DFT results

Within LAK on r2SCAN geometries, a Zn atom (neighbours O at 1.97, 1.97 and 2.13 Å; nearest metal Ga at 2.84 Å; 1.9 Å from the defect) with the most spin in its sphere at an O vacancy (charge +1; the missing O was bonded to 2 In, 1 Ga and 1 Zn; nearest metals Zn at 1.9 Å, In at 2.2 Å, Ga at 2.4 Å, In at 2.6 Å and Zn at 3.1 Å) in amorphous mixed oxide of indium, gallium and zinc in the atomic proportions 2:1:2 (remark: a learned potential made the glass; it may ionize in a larger cell; this form is never the stable one in HSE06) is found to have an integrated s spin density within the atom's PAW sphere of 0.097 electrons, an on-site p spin magnetisation within the PAW radius of 0.050 electrons and a d-projected spin population within the atomic PAW sphere of -0.003 electrons.

An In atom (neighbours O at 2.05, 2.06, 2.15 and 2.26 Å; H at 1.87 Å; nearest metal Ga at 3.10 Å; 1.87 Å from the defect) at an O vacancy holding two H (charge +1; as two H on metals; the missing O was bonded to 2 In, 1 Ga and 1 Zn; nearest metals In at 2.1 Å, Zn at 2.2 Å, Ga at 2.3 Å, In at 2.7 Å and Zn at 3.1 Å) in amorphous InGaZnO4 (a-InGaZnO4) was studied in LAK on r2SCAN geometries (remark: a learned potential made the glass; the structure isn't a minimum in HSE06; this form is never the stable one in HSE06), where its integrated s spin density within the atom's PAW sphere equals 0.003 electrons, its on-site p spin magnetisation within the PAW radius equals 0.006 electrons and its d-projected spin population within the atomic PAW sphere equals 0.001 electrons.

Within HSE06 on r2SCAN geometries, a Ga atom (neighbours O at 1.79, 1.81 and 1.82 Å; nearest metal In at 2.85 Å; 1.85 Å from the defect) with the most spin in its sphere at an O vacancy (charge +1; the missing O was bonded to 1 In and 2 Ga; nearest metals Ga at 1.8 Å, In at 2.3 Å, Ga at 3.0 Å, Zn at 3.1 Å and Ga at 3.4 Å) in amorphous mixed oxide of indium, gallium and zinc in the atomic proportions 1:1:2 (remark: a learned potential made the glass; it may ionize in a larger cell; this form is never the stable one in HSE06) is found to have an integrated s spin density within the atom's PAW sphere of 0.060 electrons, an on-site p spin magnetisation within the PAW radius of 0.071 electrons and a d-projected spin population within the atomic PAW sphere of 0.014 electrons.

An O atom (neighbours Ga at 1.88 Å (which has 4 O), Zn at 2.01 Å (4 O), Ga at 2.05 Å (6 O), Ga at 2.17 Å (4 O); 2.97 Å from the defect) at an O vacancy holding one H (charge 0; as H on metal; the missing O was bonded to 3 Ga and 1 Zn; nearest metals Ga at 1.6 Å, Ga at 1.9 Å, Ga at 2.3 Å, Zn at 2.7 Å and Ga at 3.4 Å) in amorphous ternary oxide containing gallium and zinc in a mole ratio of 5 to 1 was studied in DFT-r2SCAN (remark: a learned potential made the glass; this form is never the stable one in HSE06), where its integrated s spin density within the atom's PAW sphere equals 0.004 electrons and its on-site p spin magnetisation within the PAW radius equals 0.038 electrons.